Simulation summary

PET-OMat-S (machine-learned potential) run on TaAg3SSe3 (space group R3m), (0001) biaxial strain, ε = -1.5% finished: E_strain = 1.316 meV per atom, average in-plane stress (tensile positive) = -0.461 GPa
PET-OMAD-S (machine-learned potential) run on aluminum monoxycarbide (space group P-4m2), +2% biaxial strain parallel to (001), zero out-of-plane strain finished: E_strain = 10.50 meV per atom, average in-plane stress (tensile positive) = 7.278 GPa
PBEsol run on wurtzite gallium arsenide (space group P6_3mc), +6.75% [0001]/[11-20] shear strain finished: E_strain = 11.01 meV per atom, stress in shear = 2.289 GPa
MS0 run on Ba2Te2SeS (space group P1), -2.4% biaxial strain in the (001) plane (remark: doubtful) finished: E_strain = 9.584 meV per atom